Calculated properties

Crystal & Symmetry & System & Theory & Remark & Result \\
\hline
CuBaPS4 & No. 82 & (100) surface plane, 10.1 Å film & HSE06 & - & surface energy 0.13 J/m² \\
HfGe2Si3N8 & C2/m & Ga substituting for Si (6-fold site), 1 in 6 & MS1 & doubtful & net spin moment of the cell 0.478 μB; largest spin moment on one atom 0.072 μB \\